Simulation summary

crystal & symmetry & case & theory & remark & result \\
\hline
F-terminated Si(100)-(2×1) (one F per dimer atom) & - & surface F atom (bonded to Si, and to Al of the adsorbate; level with the adsorbate-free surface's top heavy atom) beside reacted AlMe3 (split into C2H6AlF (with F from the slab, on F) and CH3 (on Si)), coverage 0.85 × 10¹⁴ cm⁻² & r2SCAN+rVV10 & other products may be lower & bond distance R(F–Si) 1.68 angstrom; F–Al(ads) bond length 2.02 angstrom \\
alpha-quartz SiO2 & P3_221 & Ge_Si–F_O, defect charge 0, C1 point symmetry & PBEsol at r2SCAN's lattice & - & d(F–Si) at the defect 1.582 angstrom \\